Na_C in cubic diamond (C) (neutral defect with 3 unpaired electrons) was studied in DFT-HSE06 (remark: from a small supercell, whose images affect the defect strongly; rough, as an atom is too loosely held to be harmonic), where its on-site force constant of Na (softest direction) equals 17.7 eV/Å², its on-site force constant of Na (intermediate direction) equals 18.6 eV/Å² and its on-site force constant of Na (stiffest direction) equals 18.6 eV/Å².
Na on Si's site in 4H-SiC (P63mc) (4H polytype, quasi-cubic (k) Si site, charge -3) was studied in DFT-r2SCAN, where its on-site force constant of Na (softest direction) equals 9.4 eV/Å², its on-site force constant of Na (intermediate direction) equals 10.6 eV/Å² and its on-site force constant of Na (stiffest direction) equals 10.6 eV/Å².
Naᵢ in AlN (q = +1) was studied in DFT-HSE06, where its on-site force constant of Na (softest direction) equals 14.3 eV/Å², its on-site force constant of Na (intermediate direction) equals 20.0 eV/Å² and its on-site force constant of Na (stiffest direction) equals 20.0 eV/Å².
Naᵢ in Ge (q = +1) was studied in DFT-HSE06, where its on-site force constant of Na (in any direction) equals 6.5 eV/Å².
Within DFT-HSE06, Na_In in InP (q = -2) (remark: its small supercell probably lowers the symmetry) is found to have an on-site force constant of Na (softest direction) of 4.2 eV/Å², an on-site force constant of Na (intermediate direction) of 4.3 eV/Å² and an on-site force constant of Na (stiffest direction) of 4.3 eV/Å².